Calculated properties

With r2SCAN+rVV10, we obtain for Li2Bi4Se7 (space group P-3m1) a formation energy of -0.63 eV per atom.
With PBEsol+DMFT at 600 K with a fixed double counting, paramagnetic, we obtain for NbS3-HP (space group P21/m) an E$_{g}$ (DMFT, paramagnetic) of 0.0 eV, a mass enhancement m*/m from DFT+DMFT of 1.09, a Sommerfeld parameter γ per f.u. in dynamical mean-field theory (DMFT) of 1.2 mJ/(mol K²), an instantaneous local moment (DFT+DMFT) of 1.66 μB and a local magnetic moment at long times in dynamical mean-field theory of 0.10 μB. When it is measured, the band gap is 0.38 eV (type II, Peierls (CDW) gap 2Δ, below the Peierls transition, resistivity).
With r2SCAN, we obtain for Ta$_{2}$Mn$_{3}$Fe (space group P6$_{3}$/mmc, no. 194) a calculated band gap E$_{g}$ of 0.00 eV.
Calculations on La$_{2}$FeRhTe$_{6}$ (space group P-1, no. 2) with r2SCAN+rVV10 yield a mean atomic volume of 28.4 A^3/atom.
Calculations on RuO(OH) (space group Pmn2$_{1}$, no. 31) with r2SCAN yield a net magnetic moment μ of 0.25 μ_B/atom.
With r2SCAN+rVV10, we obtain for TiTeF$_{8}$ (space group P2$_{1}$2$_{1}$2$_{1}$, no. 19) a calculated E$_{g}$ (direct) of 4.57 eV.
Calculations on SiNCl (space group Pca21) with HSE06 yield a calculated E$_{g}$ (direct) of 7.00 eV.
Calculations on BaSrPrSbO$_{6}$ (space group F-43m, no. 216) with r2SCAN yield a formation energy of -2.78 eV per atom.
With r2SCAN, we obtain for Mn$_{11}$Pb$_{2}$As$_{6}$ (space group P4mm, no. 99) a theoretical density of 7.07 g cm⁻³, an energy above the lowest-energy combination of other phases of 59 meV per atom, a cohesive energy of 3.36 eV per atom and a total density of states (TDOS) at E$_{F}$ of 0.36 per eV per atom.
Calculations on Ba$_{3}$MoOSe$_{4}$ (space group Pnma, no. 62) with r2SCAN yield a net magnetic moment μ of 0.00 μ_B/atom.
With r2SCAN, we obtain for Ba2Fe3PdAs4 (space group P42/mcm) a mean atomic volume of 21.6 A^3/atom.
Calculations on BeB$_{12}$N$_{2}$ (space group R-3m, no. 166) with r2SCAN+rVV10 yield a formation energy of -0.50 eV per atom.